Co3Lu (R-3m); PBEsol; spin moment of Lu: 0.14 μB; spin moment of Co: 1.47 μB
portlandite (CaO2H2); BLYP (remark: the highest polar mode's); TO phonon at Γ: 3694 cm⁻¹
kagome-staircase V2Ni3O8; BLYP; bulk modulus: 121 GPa [experiment: bulk modulus = 139 GPa (orthorhombic, kagome staircase, 298 K, third-order Birch-Murnaghan fit, hydrostatic data to 7.6 GPa, high-pressure powder XRD)]
CrSc3O6 (R-3); BEEF-vdW; spin moment of Cr: 2.45 μB